TlGeCl3 (P212121) / r2SCAN+rVV10 / calculated Eg 3.19 eV
PrRhGe2 (Cmcm) / r2SCAN meta-GGA (remark: 4f levels left out) / calculated Eg 0.00 eV
Mo2TeI2 (Cmcm) / optB86b-vdW / crystal density 6.44 g/cm3 / decomposition energy (negative if stable) 17 meV/atom
Sc3Zr2Ni5Sn5 (Imm2), (152) surface, no spin / r2SCAN meta-GGA / surface energy σ 1.59 J/m^2
TlAlAs2 (I-42d) / r2SCAN meta-GGA / calculated Eg 0.38 eV
Ag2BeSnSe4(110) slab (I-4) / the study of adsorption in HSE06+D4 (starting from r2SCAN+rVV10's structures) / S adsorption energy (HSE06+D4) -0.33 eV
Hf6Pb3C4 (P63/mmc) / r2SCAN meta-GGA / formation energy from the elements -0.77 eV atom⁻¹
SrCu2MnN2 (P4/nmm) / r2SCAN meta-GGA / formation energy from the elements -0.39 eV atom⁻¹